Pt₂AgGa (space group P4/mmm, No. 123) by PBEsol => ΘD (elastic) 262.3 K
Ta4Mo (space group R-3m) by HSE06 => density of states within about 0.2 eV of the Fermi energy 0.813 states/eV per atom
hawleyite (cadmium monosulfide), +2.4% uniaxial strain parallel to [111] by r2SCAN => lattice parameter a 5.896 Å, ρ_calc 4.684 g/cm3, average distance from each atom to its closest neighbor 2.551 Å, minimum first-shell distance around S 2.551 Å, maximum distance from S to its first-shell neighbors 2.561 Å, average transverse strain -0.741 %; vs experiment: unstrained CdS (cubic, F-43m): a = 5.82 Å (X-ray diffraction), density 4.82 g/cm³
K₂RuO₂Cl₄ (space group I4/mmm, No. 139) by PBEsol => average ε∞ 3.248, orientationally averaged refractive index in the long-wavelength limit 1.802